DFT results

When CF$_{2}$ adsorbed on H-terminated Ge(111), with one H on each top Ge atom (coverage 0.80 per nm², intact) is calculated with r2SCAN+rVV10 (remark: at best metastable, as a reacted form is lower in r2SCAN+rVV10), the min. d(C–H), adsorbate C to surface H is 1.25 angstrom and the largest change in carbon-fluorine bond length on adsorption is 0.033 angstrom.
We ran GGA-PBEsol on the band of the antisymmetric Ga-C stretch of CH2 bonded to C and Ga (one mode per cell) at the reacting site after the step O-H* + GaEt3 → O-GaEt2* + C2H6 on hydroxylated monoclinic HfO2(-111), with 2.3 terminal OH and 2.3 bridging OH per nm² (1.3 nm² cell) (remark: the product may have lower forms) and found that its bond length averaged over the stretching bonds is 1.970 angstrom.
When Ga on In's site beside a vacancy of Se in free-standing monolayer InSe is calculated with r2SCAN+rVV10+SOC (remark: such values missed their lab check), the (0/-1) thermodynamic transition level above the valence band edge is 1.89 eV, the (0/-1) thermodynamic transition level below the conduction band edge is 0.16 eV, the absolute (0/-1) transition level (vacuum level = 0) is -4.35 eV, the (-1/-2) thermodynamic transition level above the valence band edge is 2.60 eV, the (-1/-2) thermodynamic transition level below the conduction band edge is -0.55 eV and the absolute (-1/-2) transition level (vacuum level = 0) is -3.64 eV.
When the aqueous cleavage of the Y-O bond of Y(OH)F(H2O)-OY(OH)2(H2O) (a cluster model of Y2O3) by HF with H3O⁺ (3 further explicit waters, etchant at 1 mol/L, its parts already together, a path on which the metal first binds the new group) is calculated with ωB97M-V/SMD//B3LYP-D4 (remark: this method missed its lab check; the change with temperature is unreliable; the metal has fewer neighbors than in many solids, so may react far more easily than its film; the metal may hold too few waters; ωB97M-V's barriers on metals are below measured ones; forms with a further bridge, which can be much lower, were left out), the activation free energy at 80 °C (largest rise from the reactants or any earlier minimum) is 47.4 kJ mol⁻¹ and the base-10 logarithm of the per-bond Eyring rate in s⁻¹ at 80 °C and a pre-associated etchant concentration of 1 mol L⁻¹ is 5.8.
We ran r2SCAN ΔSCF on a C self-interstitial complexed with Al at the Si position in 4H-SiC (space group P6$_{3}$mc) (4H polytype, charge +3, on the Si site with 4 C at 1.88 to 1.89 Å, atom: Al with 5 C at 1.87 to 2.13 Å and 2 Si at 2.49 Å, part of the defect) (remark: such values missed their lab check, which had only other elements) and found that its Al 2p XPS chemical shift vs. Al on the Si site (q = -1) is 2.88 eV, its initial-state Al 2p binding-energy shift with respect to the Al_Si defect with charge -1 is 2.91 eV and its final-state relaxation contribution to the Al 2p BE shift (reference: Al on the Si sublattice at charge -1) is -0.03 eV.
We ran r2SCAN meta-GGA on an O atom (bonded to 1 In and 2 Ga; 3.63 Å from the defect) at an O vacancy holding one H (charge -1; as H on metal; the missing O was bonded to 1 In and 2 Ga; nearest metals Ga at 1.7 Å, In at 2.0 Å, Ga at 3.0 Å, Ga at 3.5 Å and Ga at 3.5 Å) in amorphous In-Ga oxide (In:Ga = 1:1) (remark: not checked against measurements; a learned potential made the glass; it may ionize in a larger cell; metals trap two of the electrons, and in HSE06 such forms are almost never as stable as charge +1; includes a lasting rearrangement of the glass; without the cell's charged background, about 0.2 eV higher per unit of positive charge; with the core hole its sign may differ) and found that its initial-state contribution to the O 1s binding energy shift from the average over O atoms in the defect-free film is 0.49 eV and its O 1s binding energy shift in the initial-state approximation, relative to the same atom without the defect is 0.33 eV.
When the reaction Si3H8* → SiH3SiH2SiH2* + H* on Si-terminated C54-TiSi2(111) precovered with 3.9 (Cp) per nm² (1.82 nm² cell) is calculated with r2SCAN+rVV10//rev-vdW-DF2 (remark: the same calculation in rev-vdW-DF2 missed its lab check on clean surfaces' barriers; the layer has a lower arrangement that the search missed; the barrier may be too high, as the path starts above the reactants' lowest state; the barrier may be too low, as DFT didn't follow the whole path; it binds differently on the clean surface; the clean surface's cell may differ in width), the change in transition-state energy from the clean surface, with both energies relative to the gas is 2.01 eV.
We ran PBE0-D3(BJ)/SMD//B3LYP-D4 on the aqueous oxidation of the Si(OH)$_{2}$-Si back bond at an edge site of an H-capped Si10 cluster modelling silicon (100), by H$_{2}$O$_{2}$ with HCl (3 further explicit waters, etchant at 1 mol/L, its parts already together, multistep oxidation) (remark: this method missed its lab check; in ωB97M-V/SMD it lies below a neighboring minimum, so is no barrier from that side) and found that its ΔG(separated reactants → TS2) at 25 °C (H transfer) is 58.0 kJ mol⁻¹.
We ran r2SCAN with HSE06 band edges on Ba at the Al position in zinc-blende AlP (in the growth that favours it most, with chemical potentials relative to the elements of -2.41 eV for Ba and -1.19 eV for Al) (remark: not converged with the cell's size; not checked against measurements) and found that its formation energy in the +2 charge state with the Fermi level at the valence band maximum is 3.31 eV, its formation energy in the +1 charge state with the Fermi level at the valence band maximum is 3.06 eV, its formation energy in the 0 charge state with the Fermi level at the valence band maximum is 3.82 eV, its formation energy in the -1 charge state with the Fermi level at the valence band maximum is 5.24 eV and its defect formation energy with E$_{F}$ halfway between the VBM and CBM is 3.82 eV.
We ran rev-vdW-DF2 on an ordered monolayer of the phosphonic acid C18H39O3P (R-PO(OH)2 → RPO3H* + H*, R = octadecyl, H* on a surface anion) on α-Al$_{2}$O$_{3}$ (surface orientation (1$\bar{1}$02), no adsorbates) (remark: this kind of calculation missed its lab check; at one density or more, protons moved, so the layer isn't quite the equation's product) and found that its packing density with the lower energy per molecule (2.74 vs. 4.11) is 4.11 molecules/nm².
We ran HSE06-D3(BJ)//r2SCAN+rVV10 on the reaction SiH3Cl(g) → SiH2Cl* + H* (dissociative adsorption) at facing atoms of two dimer rows (bare Si and bare Si) on clean Si(001)-(2×1) surface (2.36 nm² cell) (remark: r2SCAN+rVV10 missed its lab check on barriers) and found that its energy barrier relative to the adsorbed reactants is 0.11 eV and its overall ΔE‡ (greatest rise from any state to any that follows it) is 0.11 eV.
When Lu-doped antipolar orthorhombic Pbca ZrO$_{2}$ with 6.25% Lu on the cation sites and 1.56% charge-compensating O vacancies on the O sites (clamped to the polar phase's (001) plane at 0% biaxial strain, in its own lowest orientation, one quasi-random Zr30Lu2O63 cell) is calculated with DFT-LDA (remark: not checked against measurements), the min(a$_{pc}$, b$_{pc}$, c$_{pc}$) is 5.007 angstrom, the intermediate pseudocubic lattice constant is 5.026 angstrom and the longest pseudocubic lattice constant is 5.215 angstrom.
We ran r2SCAN+rVV10 + harmonic transition-state theory on rescaled rev-vdW-DF2 geometries and vibrations on H diffusion into the Al-terminated Al$_{3}$Ti(110) surface (1.4 H atoms/nm², from its most stable site up to 2.15 Å deep to that 2.15 to 5 Å deep, no tunneling) (remark: not checked against measurements) and found that its common logarithm of the first-order rate constant (s⁻¹) at 200 °C is 10.7, its common logarithm of the first-order rate constant (s⁻¹) at 300 °C is 11.1 and its common logarithm of the first-order rate constant (s⁻¹) at 400 °C is 11.4.
We ran LAK on r2SCAN geometries on an O atom (bonded to 2 In and 2 Zn; 2.70 Å from the defect) at interstitial H (charge -1; as H on metal; nearest metals In at 1.8 Å, In at 1.9 Å, Zn at 2.7 Å, Zn at 3.4 Å and In at 3.4 Å) in a-InGaZnO (In:Ga:Zn = 5:1:3) (remark: such values missed their lab check; a learned potential made the glass; usually not the lowest form at this charge; includes a lasting rearrangement of the glass) and found that its electric quadrupole coupling constant C_Q of the O-17 nucleus is 2.63 MHz.
When a Ga atom (with a share of the trapped electrons; neighbours O at 1.85, 1.85 and 1.94 Å; nearest metal Ga at 2.46 Å; 1.43 Å from the defect) at an O vacancy with one H 2.2 Å away (charge -1; as H on metal; the missing O was bonded to 2 Ga and 2 Zn; the metals nearest to the vacant site are Ga at 1.4 Å, Ga at 1.6 Å, Zn at 2.1 Å, Zn at 2.6 Å and Zn at 2.7 Å) in Ga-Zn-O in the amorphous phase (Ga:Zn at. ratio 1:1) is calculated with LAK ΔSCF on r2SCAN geometries (remark: not checked against measurements; a learned potential made the glass; metals trap two of the electrons; without the cell's charged background, about 0.2 eV higher per unit of positive charge), the E$_{B}$(Ga 2p) − ⟨E$_{B}$(Ga 2p, defect-free film)⟩ is -0.50 eV.
When an O atom (of a hydroxyl; neighbours In at 2.18 Å (which has 6 O), In at 2.20 Å (5 O), In at 2.33 Å (6 O); H at 0.971 Å; 0.97 Å from the defect) at interstitial H (charge +1; as a hydroxyl; nearest metals In at 2.7 Å, In at 2.7 Å, In at 2.8 Å, Ga at 3.1 Å and In at 3.5 Å) in In-Ga-O in the amorphous phase (In:Ga at. ratio 3:1) is calculated with r2SCAN ΔSCF (remark: a learned potential made the glass; without the cell's charged background, about 0.2 eV higher per unit of positive charge), the E$_{B}$(O 1s) − ⟨E$_{B}$(O 1s, defect-free film)⟩ is 2.06 eV.